Simulation summary

When Sb substituting for Sn (site 2 of 5) in Sn5Ge8Si in Cm (1 in 15) is calculated with DFT-PBEsol, the mean density of states in a window of roughly ±0.4 eV centred on EF is 0.163 states/eV per atom.